At the r2SCAN+rVV10 level, Ag$_2$Br$_6$RhTl (R$\bar{3}$, no. 148) shows a ΔE$_f$ of -0.55 eV per atom.

At the r2SCAN level, GaSbZr$_4$ (P4/mcc, no. 124) shows a ΔE$_f$ of -0.60 eV per atom.

At the r2SCAN level, LaIr2GaSn (P4/nmm) shows a ΔE$_f$ of -0.72 eV per atom.

At the r2SCAN+rVV10 level, ordered SrRhGe$_{0.5}$Si$_{0.5}$ (P4mm, no. 99) shows a ΔE$_f$ of -0.79 eV per atom.

At the r2SCAN+rVV10 level, AuBiSe$_2$Y$_4$ (P2/m, no. 10) shows a ΔE$_f$ of -1.48 eV per atom.

According to r2SCAN+rVV10, C$_{12}$H$_8$N$_2$O$_4$S (C2/c, no. 15) has a ΔE$_f$ of -0.04 eV per atom.

According to r2SCAN+rVV10, AgSc5Se8 (F-43m) has a ΔE$_f$ of -1.72 eV per atom.

At the r2SCAN+rVV10 level, C$_{12}$H$_8$N$_2$O$_4$S$_3$ (P$\bar{1}$, no. 2) shows a ΔE$_f$ of -0.03 eV per atom.

According to r2SCAN, La$_5$Si$_2$Sn (I4/mcm, no. 140) has a ΔE$_f$ of -0.74 eV per atom.

According to r2SCAN, N$_4$NbY$_2$Zr (P2/m, no. 10) has a ΔE$_f$ of -1.76 eV per atom.

According to r2SCAN, CePaS$_4$ (I4$_1$/amd, no. 141) has a ΔE$_f$ of -2.07 eV per atom.

At the r2SCAN level, HfIr$_2$Sc$_2$ (P$\bar{3}$m1, no. 164) shows a ΔE$_f$ of -0.94 eV per atom.